First-principles data

rhombohedral ZnSiN₂ in R3m, (112̄0) face, 7.6-Å-thick slab by optB88-vdW (remark: doubtful: it includes the strain energy of another functional's geometry) => E_surf 1.49 J/m²
orthorhombic IrRu₂Fe₆Ni₃ in Cmmm by DFT-PBE => calculated energy gap 0.00 eV
MoGeSi in Cmcm by optB88-vdW (remark: doubtful: it includes the strain energy of another functional's geometry) => heat of formation -0.14 eV/atom
rhombohedral ordered In₀.₅AlGa₀.₅O₃ in R3 by SevenNet-l3i5 (machine-learned potential) => second-order elastic constant C44 87.30 GPa, highest zone-center phonon frequency of the computed cell 681.1 1/cm, alloy formation enthalpy from the R3 parent compounds InGa₃O₆ and InAl₃O₆ 1.565 meV per atom, Voigt-Reuss-Hill Poisson ratio ν_VRH 0.282, aggregate compressional wave velocity VP 7.645 km/s, polycrystalline transverse sound velocity 4.214 km/s
InGa3TeS3 in P3m1 by PBE+D3(BJ) (remark: doubtful: the gap is so narrow that the bands may be inverted) => me* 0.14 m0
monoclinic ordered Hf₀.₅Zr₀.₅O₂ in Pc, neutral H interstitial defect (Hᵢ), relative to the pure elements, supercell of 24 atoms by DFT-PBE (remark: doubtful: it includes the strain energy of another functional's geometry) => ΔEf 2.33 eV
orthorhombic Al₃As₂Sb in Imm2, (010) face, 12.5-Å-thick slab by DFT-PBE => calculated energy gap 0.63 eV
tetragonal ordered Mg₀.₅Zn₀.₅O in P4/mmm, In dopant on a Mg site (In_Mg), 1 in every 8 substituted by PET-OMat-S (machine-learned potential) => substitution energy E_sub 4.35 eV
monoclinic YInScAlN₄ in Cm by PET-OMat-S (machine-learned potential) => elastic-constant Debye temperature TD 425.7 K
ilmenite-type LiTaO₃ in R3̄ by r²SCAN+D3(BJ) => static dielectric constant 18.2; vs experimental value: LiTaO3 (LiNbO3 type, R3c): static permittivity 47 (single crystal)
trigonal Ag₅Pb₂O₆ in P3̄1m by DFT-r2SCAN => N(E) within ~0.4 eV of EF 0.101 states/eV per atom
trigonal ordered GaTe₀.₅Se₀.₂₅S₀.₂₅ in P3m1, Zn dopant on a Ga site (Zn_Ga) (site 4 of 4), 1 in every 16 substituted by DFT (LDA) (remark: doubtful: it includes the strain energy of another functional's geometry) => substitution energy E_sub 0.60 eV
NbMoSe2Te2 in P-6m2 by rev-vdW-DF2 => lattice parameter along the a axis 3.494 Å, lattice parameter c 13.25 Å
orthorhombic ordered Sn₀.₂₅Ge₀.₂₅Si₀.₅O₂ in Cmmm, neutral vacancy on the Si sublattice (V_Si), 24 atoms per supercell by PW91 (remark: doubtful: the moment doesn't fit the electron count, so bands are partly filled on this k-mesh) => total spin moment ms of the cell 3.882 μ_B, maximum site-projected spin moment 0.499 μ_B
trigonal CdHg₂Te₃ in P3m1, neutral Cd on the Te site (Cd_Te) (next to 4 Hg), relative to the pure elements, supercell of 24 atoms by DFT (LDA) (remark: doubtful: it includes the strain energy of another functional's geometry) => ΔEf 1.58 eV
orthorhombic MoPtNi in Imm2, (100) face, 6.7-Å-thick slab by DFT-PBE => workfunction 4.43 eV
trigonal NbWSe₂Te₂ in P3m1, In dopant on a W site (In_W), 1 in every 4 substituted by DFT-r2SCAN (remark: doubtful: it includes the strain energy of another functional's geometry) => substitution energy E_sub 2.49 eV
PtPdSi2 in Pmn21 by PET-OMat-S (machine-learned potential) => B0 158 GPa
argutite (GeO₂), (100) face, 6.7-Å-thick slab by HSE06@PBE => conduction band minimum below the vacuum level 5.97 eV
hexagonal TiCrP in P6̄2m, (101̄0) face, 11.1-Å-thick slab by DFT (LDA) (remark: doubtful: it includes the strain energy of another functional's geometry) => E_surf 3.12 J/m²
Li3In in Fm-3m, (110) surface, 9.4 Å film by DFT-PBEsol (remark: doubtful: it includes the strain energy of another functional's geometry) => E_surf 0.73 J/m²
orthorhombic ordered Zr₀.₂₅Ti₀.₇₅Si₂ in Amm2, neutral Zr on the Ti site (Zr_Ti) (site 1 of 2), 36 atoms per supercell by DFT-r2SCAN => N(E) within ~0.4 eV of EF 0.254 states/eV per atom
rhombohedral ordered Ga₀.₄Al₀.₆As in R3m by DFT-PBE => V/N 23.6 Å^3/atom
orthorhombic ordered Mg₀.₈₇₅Zn₀.₁₂₅O in Cmmm, neutral vacancy on the Mg sublattice (V_Mg) (site 3 of 3), 32 atoms per supercell by DFT (LDA) => average outward displacement of the defect's nearest neighbors 0.141 Å, maximum displacement of a host atom from its unrelaxed position 0.204 Å